[r2SCAN] SnSrLi2S4 in I-42m: highest lattice vibrational frequency = 425 cm-1, highest long-wavelength LO phonon frequency ωLO = 425 cm-1, average phonon frequency = 216 cm-1, Debye temp. (from avg. phonon frequency) = 414 K, width of the largest phonon bandgap = 64 cm-1, zero-point energy = 40.1 meV/atom
[r2SCAN] V3LaO9 in P21/m: highest lattice vibrational frequency = 1031 cm-1, highest long-wavelength LO phonon frequency ωLO = 1031 cm-1, average phonon frequency = 402 cm-1, Debye temp. (from avg. phonon frequency) = 770 K, width of the largest phonon bandgap = 62 cm-1, zero-point energy = 74.7 meV/atom
[r²SCAN+rVV10] SnPbTe2 in P4/mmm (remark: has imaginary modes; may be too low, without LO-TO splitting): highest lattice vibrational frequency = 122 cm-1
[r2SCAN] KLi3B4O8 in R-3: highest lattice vibrational frequency = 1472 cm-1, highest long-wavelength LO phonon frequency ωLO = 1472 cm-1, average phonon frequency = 581 cm-1, Debye temp. (from avg. phonon frequency) = 1115 K, width of the largest phonon bandgap = 91 cm-1, zero-point energy = 108.1 meV/atom
[r2SCAN] AgZr5Sb3 in P63/mcm: highest lattice vibrational frequency = 254 cm-1, average phonon frequency = 144 cm-1, Debye temp. (from avg. phonon frequency) = 276 K, width of the largest phonon bandgap = 0 cm-1, zero-point energy = 26.7 meV/atom, specific heat at constant volume at 298 K = 0.231 J/(g K)
[r2SCAN] ScCu2O4 in C2/c: highest lattice vibrational frequency = 681 cm-1, highest long-wavelength LO phonon frequency ωLO = 681 cm-1, average phonon frequency = 368 cm-1, Debye temp. (from avg. phonon frequency) = 706 K, width of the largest phonon bandgap = 0 cm-1, zero-point energy = 68.4 meV/atom
[r²SCAN+U] MoNbCa2O6 in P21/c: highest lattice vibrational frequency = 775 cm-1, average phonon frequency = 339 cm-1, Debye temp. (from avg. phonon frequency) = 650 K, width of the largest phonon bandgap = 96 cm-1, zero-point energy = 63.0 meV/atom, specific heat at constant volume at 298 K = 0.538 J/(g K)
[r²SCAN+U] NiPt(BO3)2 in R-3: highest lattice vibrational frequency = 1356 cm-1, highest long-wavelength LO phonon frequency ωLO = 1353 cm-1, average phonon frequency = 560 cm-1, Debye temp. (from avg. phonon frequency) = 1075 K, width of the largest phonon bandgap = 276 cm-1, zero-point energy = 104.2 meV/atom
[r²SCAN+U] WO2 in Fm-3m: highest lattice vibrational frequency = 709 cm-1, average phonon frequency = 416 cm-1, Debye temp. (from avg. phonon frequency) = 797 K, width of the largest phonon bandgap = 14 cm-1, zero-point energy = 77.3 meV/atom, specific heat at constant volume at 298 K = 0.245 J/(g K)
[r2SCAN] SrCa4S5 in C2/m: highest lattice vibrational frequency = 339 cm-1, highest long-wavelength LO phonon frequency ωLO = 339 cm-1, average phonon frequency = 192 cm-1, Debye temp. (from avg. phonon frequency) = 368 K, width of the largest phonon bandgap = 0 cm-1, zero-point energy = 35.7 meV/atom
[r²SCAN+rVV10] ZnGa2Te3S in P1: highest lattice vibrational frequency = 340 cm-1, highest long-wavelength LO phonon frequency ωLO = 340 cm-1, average phonon frequency = 151 cm-1, Debye temp. (from avg. phonon frequency) = 289 K, width of the largest phonon bandgap = 49 cm-1, zero-point energy = 28.0 meV/atom
[r2SCAN] PdMgLa in P-62m: highest lattice vibrational frequency = 264 cm-1, average phonon frequency = 123 cm-1, Debye temp. (from avg. phonon frequency) = 236 K, width of the largest phonon bandgap = 73 cm-1, zero-point energy = 22.9 meV/atom, specific heat at constant volume at 298 K = 0.267 J/(g K)